* PbSn2ZnSe2S2 (space group Cm): HLE16 average electron effective mass 0.57 m₀